formula  space group  case  functional  result
Al1 Co2 Ni1 Pt2  C2/m  -3% [001] uniaxial strain  PET-OMat-S (machine-learned potential)  strain energy 8.485 meV per atom; σ_uniaxial (tensile > 0) -7.330 GPa
Cr3 Ge2 V3  Pmm2  shear strain of +4.5% between the [010] and [001] directions  PET-OMat-S (machine-learned potential)  strain energy 8.614 meV per atom; shear stress σs 4.794 GPa
BaSrY2O5  P-1  +1.5% biaxial strain in the (001) plane, other dimensions held  PET-OMat-S (machine-learned potential)  strain energy 5.040 meV per atom; mean in-plane stress σ∥ (positive = tensile) 3.051 GPa
NiTaNb2W4  C2/m  -3% biaxial strain in the (001) plane, other dimensions held  PET-OMAD-S (machine-learned potential)  strain energy 49.49 meV per atom; mean in-plane stress σ∥ (positive = tensile) -17.97 GPa
Ca1 P2 Pd4 Si2 Y1  P4mm  +1% [110] uniaxial strain  PET-OMat-S (machine-learned potential)  strain energy 0.450 meV per atom; σ_uniaxial (tensile > 0) 0.765 GPa
Mo1 Re1 Se5 Te1 V1  Cm  shear strain of +3.6% between the [010] and [100] directions  rev-vdW-DF2  strain energy 2.274 meV per atom; shear stress σs 0.953 GPa
Sn4PbSe5  I4/m  +2.4% uniaxial strain along [100]  PET-MAD-S 1.6 (machine-learned potential)  strain energy 3.500 meV per atom; σ_uniaxial (tensile > 0) 1.688 GPa
Cd1 Hg2 S2 Se1  R3m  biaxial ε∥ = -0.75%, (0001) plane  Stillinger-Weber (force field)  strain energy 1.055 meV per atom; mean in-plane stress σ∥ (positive = tensile) -0.875 GPa